RbFeSe2 (C2/c, no. 15), +1.6% isotropic strain within the (010) plane | hybrid DFT (HSE06) | magnetic moment per atom: 0.0 μB per atom
In4SbPBi2 (I-4), +3% biaxial strain in the (001) plane, other dimensions held | DFT (r2SCAN) | energy relative to the unstrained structure: 17.33 meV atom⁻¹ | mean biaxial stress (tension positive): 2.538 GPa
MnScAlS2Se2 (P1, no. 1) | DFT (LDA) (remark: doubtful: the cell and its end members may not have kept one structure) | mixing energy relative to MnSc2S2Se2 and MnAl2S2Se2 in the P1 structure: 11.49 meV atom⁻¹
BaMgCu2 (R-3m, no. 166) | hybrid DFT (HSE06) | C13: 16.06 GPa | C33: 50.34 GPa | C44: 11.16 GPa | ν (Hill average): 0.315 | polycrystalline P-wave velocity: 3.373 km/s | transverse wave speed c_T in a polycrystalline solid: 1.754 km/s
Cu2InBTe2Se2 (P1, no. 1) | hybrid DFT (HSE06) (remark: without LO-TO splitting) | highest Γ-point phonon frequency: 545 1/cm
ordered CdS0.25Se0.5Te0.25 (R3m, no. 160) | optB88-vdW | DOS near E_F (about ±0.2 eV): 0.200 states/eV per atom
ordered CaSe0.25Te0.75 (Cmmm, no. 65), +1.5% [010] uniaxial strain | DFT (r2SCAN) | calculated electronic band gap: 2.0 eV
ordered ZrW0.5Mo0.5 (P4mm, no. 99) | DFT-PBEsol | lowest zone-center optical phonon frequency (negative if imaginary): 108.5 1/cm | basal-plane resistivity due to electron-phonon scattering at room temperature: 18.30 μΩ cm | 300 K lattice-scattering resistivity along c: 28.44 μΩ cm | total EPC strength λ: 0.560 | electron mean free path λ (300 K): 4.733 nm
YNbN2 (P63/mmc, no. 194), +4.5% equibiaxial strain in (0001), other strain components zero | HISS | lowest zone-center optical phonon frequency (negative if imaginary): 105.7 1/cm
Sc2TiAl (Fm-3m, no. 225) | DFT (LDA) | calculated electronic band gap: 0.0 eV
ordered Mg0.5Cd0.5I (P63/mmc, no. 194) | DFT (r2SCAN) | enthalpy of formation: -0.8 eV atom⁻¹
LaPtZn2 (R3m) | DFT (r2SCAN) | lattice parameter a: 4.425 angstrom | length of lattice vector c: 15.01 angstrom | density ρ: 9.098 g/cm3 | average nearest-neighbor distance: 2.698 angstrom